ωB97M-V/SMD//B3LYP-D4 predicts that the aqueous cleavage of the Si-N bond of SiF3-NHSiH3 (a cluster model of silicon nitride) by H2F3⁻ (3 further explicit waters, etchant at 1 mol/L, associative path) (remark: this method missed its lab check) has a free energy of the pre-reaction complex with respect to the isolated reactants at 25 °C of 20.5 kJ mol⁻¹, a relative Gibbs energy of TS1 (Si-F bond forming and H transfer, 25 °C, separated reactants taken as zero) of 27.8 kJ mol⁻¹, a ΔG(INT1, adduct) at 25 °C relative to separated reactants of -21.1 kJ mol⁻¹, a free energy of the hydrogen-transfer transition state TS2 with respect to the isolated reactants at 25 °C of -1.8 kJ mol⁻¹, a free energy of intermediate 2 (an adduct) with respect to the isolated reactants at 25 °C of -24.8 kJ mol⁻¹ and a Gibbs energy ΔG of transition state 3 (silicon–oxygen bond formation) at 25 °C with respect to the reactants at infinite separation of -14.1 kJ mol⁻¹.
ωB97M-V/SMD//B3LYP-D4 gives the Si–O bond-breaking reaction in H$_{3}$PO$_{4}$-assisted aqueous hydrolysis of a low-k organosilicate, modeled by the Si(CH$_{3}$)(OH)$_{2}$-OSiH$_{3}$ cluster (3 added explicit waters, c(etchant) = 1 mol/L, along the associative path) (remark: this method missed its lab check) a free energy of the pre-reaction complex with respect to the isolated reactants at 25 °C of 16.7 kJ mol⁻¹, a ΔG of TS1 for Si-O bond formation at 25 °C with respect to the separate reactants of 78.2 kJ mol⁻¹, a relative Gibbs energy of the intermediate adduct (25 °C, separated reactants taken as zero) of 77.4 kJ mol⁻¹, a relative Gibbs energy of TS2 at 25 °C (Si-O cleavage and 2 H transfers, separated reactants set to zero) of 94.3 kJ mol⁻¹ and a relative free energy of the product complex (PC) at 25 °C, with the sum of the isolated reactants set to zero of 43.7 kJ mol⁻¹.
ωB97M-V/SMD//B3LYP-D4 predicts that the aqueous cleavage of the Si-F bond of Si(OSiH3)3-F (a cluster model of fluorinated SiO2) by H3PO4 (3 added explicit waters, c(etchant) = 1 mol/L, along the associative path) (remark: this method missed its lab check) has a free energy of the pre-reaction complex with respect to the isolated reactants at 25 °C of 29.5 kJ mol⁻¹, a relative Gibbs energy of the intermediate adduct (25 °C, separated reactants taken as zero) of 50.3 kJ mol⁻¹, a free energy of the second transition state (Si–F bond breaking and hydrogen transfer) with respect to the isolated reactants at 25 °C of 73.0 kJ mol⁻¹ and a relative free energy of the product complex (PC) at 25 °C, with the sum of the isolated reactants set to zero of 44.5 kJ mol⁻¹.
DLPNO-CCSD(T)/CBS//B3LYP-D4 plus ωB97M-V/SMD solvation predicts that Si–C scission (cluster: Si(CH$_{3}$)$_{2}$(OH)-CH$_{3}$, model for: low-k OSG, etchant: aq. OH⁻) (explicit solvation by 3 extra waters, 1 molar etchant, direct channel, not via an adduct) (remark: this method missed its lab check) has a free energy of the pre-reaction complex with respect to the isolated reactants at 25 °C of 4.6 kJ mol⁻¹, a Gibbs energy of the transition state relative to the separated reactants (Si-O forms, Si-C breaks and H transfer, 25 °C) of 145.5 kJ/mol and a relative free energy of the product complex (PC) at 25 °C, with the sum of the isolated reactants set to zero of -96.5 kJ mol⁻¹.
r2SCAN-D4/SMD//B3LYP-D4 gives the aqueous cleavage of the Si-N bond of Si(OH)3-NH2 (a cluster model of silicon nitride) by H3PO4 (1 further explicit water, etchant at 1 mol/L, associative path) (remark: this method missed its lab check) a free energy of the pre-reaction complex with respect to the isolated reactants at 25 °C of -25.6 kJ mol⁻¹, a ΔG of TS1 for Si-O bond formation at 25 °C with respect to the separate reactants of -14.2 kJ mol⁻¹, a relative Gibbs energy of the intermediate adduct (25 °C, separated reactants taken as zero) of -45.3 kJ mol⁻¹, a free energy of the second transition state (Si–N bond breaking and hydrogen transfer) with respect to the isolated reactants at 25 °C of -20.1 kJ mol⁻¹ and a relative free energy of the product complex (PC) at 25 °C, with the sum of the isolated reactants set to zero of -88.3 kJ mol⁻¹.
PBE0-D3(BJ)/SMD//B3LYP-D4 gives the Si–N scission of a water-solvated silicon nitride cluster (Si(OH)$_{3}$-NHSiF$_{3}$) by HF in combination with the H$_{3}$O⁺ cation (3 additional explicit water molecules, 1 M preassociated etchant, associative pathway) (remark: this method missed its lab check) a free energy of the pre-reaction complex with respect to the isolated reactants at 25 °C of 22.2 kJ mol⁻¹, a relative Gibbs energy of TS1 (Si-F bond forming and H transfer, 25 °C, separated reactants taken as zero) of 56.5 kJ mol⁻¹, a ΔG(INT1, adduct) at 25 °C relative to separated reactants of 34.1 kJ mol⁻¹, a free energy of intermediate 2 (an adduct) with respect to the isolated reactants at 25 °C of 10.5 kJ mol⁻¹, a free energy of the third activated complex (H transfer) relative to the sum of the individual reactant free energies at 25 °C of 39.9 kJ mol⁻¹ and a relative Gibbs energy of intermediate 3 (adduct, 25 °C, separated reactants = 0) of 20.4 kJ mol⁻¹.
ωB97M-V/SMD//B3LYP-D4 gives the aqueous cleavage of the Si-O bond of Si(C3H7)(OH)2-OSiH3 (a cluster model of a low-k film or a silane's monolayer) by acid hydrolysis with H3O⁺ (3 added explicit waters, c(etchant) = 1 mol/L, along the associative path) (remark: this method missed its lab check; probably too high, as the hydronium must stay beside the bond) a free energy of the pre-reaction complex with respect to the isolated reactants at 25 °C of 31.8 kJ mol⁻¹, a relative Gibbs energy of the intermediate adduct (25 °C, separated reactants taken as zero) of 89.3 kJ mol⁻¹, a free energy of the second transition state (Si–O bond breaking and hydrogen transfer) with respect to the isolated reactants at 25 °C of 89.4 kJ mol⁻¹ and a relative free energy of the product complex (PC) at 25 °C, with the sum of the isolated reactants set to zero of 50.9 kJ mol⁻¹.
DLPNO-CCSD(T)/CBS//B3LYP-D4 plus ωB97M-V/SMD solvation gives the reaction of F⁻(aq) with the low-k SiOCH model cluster Si(OH)$_{3}$-CH$_{3}$ that breaks the Si–C bond (3 added explicit waters, c(etchant) = 1 mol/L, along the associative path) (remark: this method missed its lab check) a free energy of the pre-reaction complex with respect to the isolated reactants at 25 °C of 6.9 kJ mol⁻¹, a ΔG of TS1 for Si-F bond formation at 25 °C with respect to the separate reactants of 59.9 kJ mol⁻¹, a relative Gibbs energy of the intermediate adduct (25 °C, separated reactants taken as zero) of 48.8 kJ mol⁻¹, a G(TS2) − ΣG(isolated reactants) for Si–C bond breaking with H transfer at 25 °C of 160.3 kJ mol⁻¹ and a relative free energy of the product complex (PC) at 25 °C, with the sum of the isolated reactants set to zero of -64.4 kJ mol⁻¹.
DLPNO-CCSD(T)/CBS//B3LYP-D4 plus ωB97M-V/SMD solvation predicts that the aqueous cleavage of the Si-C bond of Si(OH)3-CH2OH (a cluster model of a low-k film, as made or after a plasma) by OH⁻ (3 added explicit waters, c(etchant) = 1 mol/L, along the associative path) (remark: this method missed its lab check) has a free energy of the pre-reaction complex with respect to the isolated reactants at 25 °C of -8.5 kJ mol⁻¹, a ΔG of TS1 for Si-O bond formation at 25 °C with respect to the separate reactants of 40.3 kJ mol⁻¹, a relative Gibbs energy of the intermediate adduct (25 °C, separated reactants taken as zero) of 7.0 kJ mol⁻¹, a G(TS2) − ΣG(isolated reactants) for Si–C bond breaking with H transfer at 25 °C of 105.0 kJ mol⁻¹ and a relative free energy of the product complex (PC) at 25 °C, with the sum of the isolated reactants set to zero of -125.4 kJ mol⁻¹.
r2SCAN-D4/SMD//B3LYP-D4 gives aqueous Si-O bond rupture in the Si(NHSiH$_{3}$)$_{2}$(OH)-OSiH$_{3}$ cluster model of Si oxynitride with F⁻ as the etching species (3 added explicit waters, c(etchant) = 1 mol/L, along the associative path) (remark: this method missed its lab check) a free energy of the pre-reaction complex with respect to the isolated reactants at 25 °C of 15.7 kJ mol⁻¹, a ΔG of TS1 for Si-F bond formation at 25 °C with respect to the separate reactants of 37.6 kJ mol⁻¹, a relative Gibbs energy of the intermediate adduct (25 °C, separated reactants taken as zero) of 16.4 kJ mol⁻¹, a relative free energy of TS2 at 25 °C (Si-O cleavage, separated reactants taken as zero) of 57.6 kJ mol⁻¹ and a relative free energy of the product complex (PC) at 25 °C, with the sum of the isolated reactants set to zero of 30.5 kJ mol⁻¹.
r2SCAN-D4/SMD//B3LYP-D4 predicts that the aqueous cleavage of the Ge-O bond of Ge(OH)3-OGe(OH)3 (a cluster model of GeO2) by H2O2 (keeping its O-O bond) (3 further explicit waters, etchant at 1 mol/L, associative path) (remark: this method missed its lab check) has a free energy of the pre-reaction complex with respect to the isolated reactants at 25 °C of 2.5 kJ mol⁻¹, a ΔG(INT1, adduct) at 25 °C relative to separated reactants of 25.3 kJ mol⁻¹, a free energy of intermediate 2 (an adduct) with respect to the isolated reactants at 25 °C of 29.5 kJ mol⁻¹, a relative Gibbs energy of TS3 (Ge-O scission, 25 °C, separated reactants = 0) of 34.8 kJ mol⁻¹ and a relative free energy of the product complex (PC) at 25 °C, with the sum of the isolated reactants set to zero of 22.5 kJ mol⁻¹.
ωB97M-V/SMD//B3LYP-D4 gives the wet-etch step in which aqueous H$_{2}$O$_{2}$ breaks the Si-O bond of the SiO$_{2}$ cluster model Si(OSiH$_{3}$)(OH)$_{2}$-OSiH$_{3}$ while keeping its own O-O bond (3 added explicit waters, c(etchant) = 1 mol/L, along the associative path) (remark: this method missed its lab check) a free energy of the pre-reaction complex with respect to the isolated reactants at 25 °C of 20.5 kJ mol⁻¹, a relative Gibbs energy of TS1 (Si-O bond forming and H transfer, 25 °C, separated reactants taken as zero) of 73.7 kJ mol⁻¹, a ΔG(INT1, adduct) at 25 °C relative to separated reactants of 70.5 kJ mol⁻¹, a free energy of the hydrogen-transfer transition state TS2 with respect to the isolated reactants at 25 °C of 82.2 kJ mol⁻¹, a free energy of intermediate 2 (an adduct) with respect to the isolated reactants at 25 °C of 78.7 kJ mol⁻¹ and a relative Gibbs energy of TS3 (Si-O scission, 25 °C, separated reactants = 0) of 81.8 kJ mol⁻¹.
LC-ωPBE-D3(BJ)/SMD//B3LYP-D4 predicts that Si-H bond cleavage in Si(SiH$_{3}$)$_{2}$(OH)-H (Si cluster model) by aqueous HF (3 added explicit waters, c(etchant) = 1 mol/L, along the associative path) (remark: this method missed its lab check) has a free energy of the pre-reaction complex with respect to the isolated reactants at 25 °C of 18.6 kJ mol⁻¹, a relative Gibbs energy of the intermediate adduct (25 °C, separated reactants taken as zero) of 60.5 kJ mol⁻¹, a G(TS2) − G(separated reactants) for the Si–H bond-breaking and H-transfer step at 25 °C of 68.5 kJ mol⁻¹ and a relative free energy of the product complex (PC) at 25 °C, with the sum of the isolated reactants set to zero of -62.0 kJ mol⁻¹.
LC-ωPBE-D3(BJ)/SMD//B3LYP-D4 predicts that the aqueous cleavage of the Si-Si bond of SiF-Si under the dimer of a nine-atom cage cut from Si(100) and capped with H (a cluster model of silicon) by water (direct reaction in pure water with 3 more waters included explicitly, no intermediate adduct) (remark: this method missed its lab check) has a free energy of the pre-reaction complex with respect to the isolated reactants at 25 °C of 24.1 kJ mol⁻¹, a ΔG of the intermediate vs. separated reactants (bond broken, new group bound to the center, 25 °C) of 86.8 kJ mol⁻¹, a free energy of the second transition state (2 hydrogen transfers) with respect to the isolated reactants at 25 °C of 82.5 kJ mol⁻¹ and a relative free energy of the product complex (PC) at 25 °C, with the sum of the isolated reactants set to zero of -63.3 kJ mol⁻¹.
r2SCAN-D4/SMD//B3LYP-D4 predicts that the reaction of Si(OH)$_{3}$-NH$_{2}$ (SiN cluster model) with liquid water to break the Si-N bond (extra explicit H2O: 4, medium: pure water, mechanism: associative) (remark: this method missed its lab check) has a free energy of the pre-reaction complex with respect to the isolated reactants at 25 °C of 0.6 kJ mol⁻¹, a relative Gibbs energy of TS1 (Si-O bond forming and H transfer, 25 °C, separated reactants taken as zero) of 34.7 kJ mol⁻¹, a ΔG(INT1, adduct) at 25 °C relative to separated reactants of 32.4 kJ mol⁻¹, a free energy of intermediate 2 (an adduct) with respect to the isolated reactants at 25 °C of -12.9 kJ mol⁻¹, a relative Gibbs energy of TS3 (Si-N scission, 25 °C, separated reactants = 0) of -0.2 kJ mol⁻¹ and a relative free energy of the product complex (PC) at 25 °C, with the sum of the isolated reactants set to zero of -39.8 kJ mol⁻¹.
ωB97M-V/C-PCM//B3LYP-D4 gives water-induced Si–Sn bond scission in aqueous Si(OH)$_{3}$-SnH$_{3}$ (a molecular model of SiGeSn) (extra explicit H2O: 3, medium: pure water, mechanism: associative) (remark: this method missed its lab check) a free energy of the pre-reaction complex with respect to the isolated reactants at 25 °C of 11.0 kJ mol⁻¹, a ΔG of TS1 for Si-O bond formation at 25 °C with respect to the separate reactants of 52.2 kJ mol⁻¹, a ΔG(INT1, adduct) at 25 °C relative to separated reactants of 50.1 kJ mol⁻¹, a relative free energy of TS2 at 25 °C (Si-Sn cleavage, separated reactants taken as zero) of 61.3 kJ mol⁻¹, a second-intermediate free energy referenced to the free reactants (bond broken, entering group bonded to the centre, 25 °C) of 35.5 kJ mol⁻¹ and a Gibbs energy ΔG of transition state 3 (silicon–oxygen bond formation) at 25 °C with respect to the reactants at infinite separation of 51.5 kJ mol⁻¹.